Calculated properties

formula & case & theory & result \\
\hline
orthorhombic lutetium molybdate & Lu vacancy & r2SCAN with HSE06 band edges & (0/2+) CTL above the VBM 1.82 eV; (0/2+) CTL below the CBM 3.66 eV; (3-/2-) CTL above the VBM 2.77 eV; (3-/2-) CTL below the CBM 2.71 eV \\
kieserite (MgSO$_4$·H$_2$O) & Cl substituting for O, reduced coordinates (0, 0.88, 0.25), position 4e & DD-RSH-CAM & (-/+) CTL above the VBM 6.18 eV; (-/+) CTL below the CBM 4.61 eV \\